DFT results

Calculations on KBC in P-6m2 with r2SCAN yield a bulk modulus of 127 GPa.
Calculations on epsilon-Mn4N (+1.5% [001] uniaxial strain, lateral dimensions fixed) with PET-OMat-S (machine-learned potential) (remark: without LO-TO splitting) yield a highest zone-center phonon of 617 cm-1.